Simulation summary

At the MACE-MPA-0 (machine-learned potential) level, rhombohedral SrFe2HfO6 [R3] shows an elastic modulus C44 of 47.30 GPa, a Poisson's ratio (Voigt–Reuss–Hill average) of 0.321, a longitudinal wave speed c_L in a polycrystal of 5.765 km/s, a polycrystalline transverse sound velocity of 2.960 km/s and a Θ_D (elastic) of 427.7 K.